Simulation summary

Task: estimate the DFT-r2SCAN result for SrMg2As2 (I4/mmm).
Answer: volume 24.4 Å3/atom

Q: What does r²SCAN+U (U by linear response) give for Li3Fe5S8 (P-4) (element: Fe)?
A: The E_g (r2SCAN with its own linear-response U, no V) is 1.95 eV.

Q: What does HSEsol give for CsBi2Br7 (P-1)?
A: The formation enthalpy is -1.04 eV per atom.

Q: What does r²SCAN+U give for RbNi2F6 (Fd-3m)?
A: The largest local moment is 1.45 μ_B, the magnetization is 0.27 T, the abs(P(E_F)) is 100 % and the FM stabilisation energy against the most favourable competing order is 21 meV per magnetic atom.

Q: What does r²SCAN+U give for Mn3O7 (P-1)?
A: The volume is 11.3 Å3/atom.

Task: estimate the r²SCAN+rVV10 result for Rb2PtF6 (P-3m1).
Answer: modulus of rigidity 18 GPa and Young's modulus E 46 GPa

Task: estimate the r²SCAN+rVV10 result for K2HgBr4 (Pbam).
Answer: formation enthalpy -1.37 eV per atom
As measured, K2HgBr4 (phase not stated) has a formation enthalpy of -963.6 kJ/mol.

Q: What does DFT-HSE06 give for RbLuO2 (R-3m)?
A: The calculated smallest direct gap is 5.25 eV.